First-principles data

Compound	Case	Functional	Remark	Shift of the vacuum level from the unmodified surface, relative to the potential deep in the slab [eV]
partially I-substituted Si(110):H (one H per top Si atom, 9.6 H nm⁻² exchanged for I)	lateral cell area of 1.25 nm²	rev-vdW-DF2//r2SCAN+rVV10	a rebuilt layer, which a real surface needn't reach; r2SCAN+rVV10 missed its lab check on level shifts	0.55
initially bare tetragonal SrTiO3(001), TiO2-ended, after replacing 14.9 O per nm² by S	lateral cell area of 1.21 nm²	RPBE//r2SCAN+rVV10	a rebuilt layer, which a real surface needn't reach	1.26